Simulation summary

moly disilicide (I4/mmm, tetragonal), 0.2 at.% excess Si
functional: RPBE + transition-state theory with r2SCAN vibrations
remark: the same calculation in r2SCAN missed its lab check on diffusion in compounds; a lower path may exist; may not be converged with the cell's size
Ea(Df.u., ⊥ c, 300 °C) for net transport of whole formula units, non-tracer: 4.10 eV
lg(D⊥c/(cm²/s)) for net, non-tracer transport of complete formula units, T = 100 °C: -58.7
lg(D⊥c/(cm²/s)) for net, non-tracer transport of complete formula units, T = 300 °C: -39.4
lg(D⊥c/(cm²/s)) for net, non-tracer transport of complete formula units, T = 400 °C: -34.0